Simulation summary

According to PBEsol, Pd5Al (Pmmn) has an elastic Debye temperature θ$_D$ of 301.2 K. At the MS-B86bl level, the V-Mn-Al compound V$_2$Mn$_3$Al (Cmmm) (remark: doubtful: it includes the strain energy of another functional's geometry) shows a formation energy per atom of -0.3 eV atom⁻¹. At the LDA level, UCoP2 (P4/nmm) (+3% uniaxial strain along [001]) shows a mean density of states in a window of roughly ±0.2 eV centred on E$_F$ of 1.734 states/eV per atom, a spin polarization near E$_F$ of 44.44 % and a maximum site-projected spin moment of 0.962 μ_B. At the LDA level, the Ta-W-Co compound Ta$_2$W$_2$Co (I4/mmm) (remark: not the ground state) shows a mean density of states in a window of roughly ±0.2 eV centred on E$_F$ of 1.050 states/eV per atom and a maximum site-projected spin moment of 0.000 μ_B. At the PET-OMat-S (machine-learned potential) level, Al5P4Sb (R3m) shows an atomic volume of 22 Å3/atom. At the PBEsol level, the aluminum ruthenium nickel carbide AlRuNi$_2$C (P4/mmm) shows an atomic volume of 11 Å3/atom. At the HISS level, VTeS (P2/m) (antiferromagnetic order between adjacent (010) planes) shows a mean density of states in a window of roughly ±0.4 eV centred on E$_F$ of 0.183 states/eV per atom, a spin polarization near E$_F$ of 19.26 % and a maximum site-projected spin moment of 1.736 μ_B. At the MACE-MPA-0 (machine-learned potential) level, the Zr-Au-Al compound ZrAu$_2$Al (P6$_3$/mmc) (biaxially strained by -0.8% in the (0001) plane) shows an atomic volume of 18 Å3/atom. According to SCAN+rVV10, the barium titanium antimonide BaTiSb$_2$ (Cmcm) has a formation energy per atom of -0.7 eV atom⁻¹. At the PBEsol level, delafossite CuInO2 (R-3m) (-1.5% uniaxial strain along [1-100]) shows an energy relative to the unstrained structure of 1.448 meV/atom and an axial stress under uniaxial loading (tensile positive) of -1.949 GPa. At the r2SCAN level, the lithium strontium silver oxide LiSr$_2$AgO$_4$ (P4/mmm) (remark: doubtful) shows a reciprocal of the direction-averaged inverse hole effective mass of 1.016 m₀. At the r2SCAN level, the Y-Zr-Ir compound Y$_2$ZrIr$_3$ (P4/mmm) shows an atomic volume of 19 Å3/atom. According to r2SCAN+rVV10, La2Co2Ga (R-3m) (on the lattice of La2Co2Si) has a mean density of states in a window of roughly ±0.2 eV centred on E$_F$ of 1.009 states/eV per atom. According to SevenNet-0 (machine-learned potential), the Ca-Au-Cu compound Ca$_2$Au$_2$Cu$_3$ (C2/m) (under uniaxial strain of -1.2% in the [001] direction) has an energy relative to the unstrained structure of 0.522 meV/atom and an axial stress under uniaxial loading (tensile positive) of -0.721 GPa. According to GW (G0W0 from r2SCAN), the lead hafnium tin oxide Pb$_2$HfSnO$_6$ (P4/mmm) has a computed band gap of 3.1 eV. According to PET-OMat-S+D3(BJ) (machine-learned potential), the lead zinc telluride PbZnTe$_2$ (R3m) has a G$_{Hill}$ of 10.39 GPa, a Hill-averaged Young's modulus of 27.27 GPa, an elastic stiffness c11 of 52.13 GPa, an elastic stiffness c12 of 20.57 GPa, an elastic stiffness c13 of 13.45 GPa and an elastic stiffness c33 of 30.14 GPa. According to BEEF-vdW, the potassium zinc phosphide KZnP (P-6m2) has an elastic stiffness c33 of 52.17 GPa, an elastic stiffness c44 of 14.07 GPa, a ν (Hill average) of 0.218, a polycrystalline longitudinal sound velocity of 4.877 km/s, a transverse sound velocity v$_t$ of the polycrystalline aggregate of 2.928 km/s and an elastic Debye temperature θ$_D$ of 327.2 K. At the r2SCAN level, BaCaBiF (P4/nmm) (remark: doubtful) shows a reciprocal of the direction-averaged inverse hole effective mass of 0.932 m₀. At the r2SCAN level, Ni4AuIn (C2/m) (at 7.5 GPa) shows a longest Au–neighbour distance in the first coordination sphere of 2.711 angstrom and a volume change of -3.757 %. At the r2SCAN level, the yttrium scandium gallium selenide Y$_3$ScGa$_2$Se$_6$ (Cm) (biaxially strained by +0.8% in the (100) plane) shows a length of lattice vector a of 6.951 angstrom, a b of 12.16 angstrom, a cell parameter along the c axis of 7.356 angstrom, a crystal density of 5.212 g cm⁻³, an average nearest-neighbor distance of 2.822 angstrom and a shortest Ga–neighbor distance in the first coordination shell of 2.895 angstrom. At the MACE-MPA-0+D3(BJ) (machine-learned potential) level, In$_7$GaSb$_5$As$_3$ (P3m1) (pressurized to 8 GPa) shows an atomic volume of 28 Å3/atom. According to PET-MAD-S 1.6+D3(BJ) (machine-learned potential), the hafnium sulfide HfS$_3$ (Cmcm) has an atomic volume of 21 Å3/atom. According to r2SCAN, K2IrCl2Br4 (I4/mmm) has an atomic volume of 29 Å3/atom. At the rev-vdW-DF2 level, an ultrathin sheet of PtSeTe shows a computed band gap of 0.0 eV.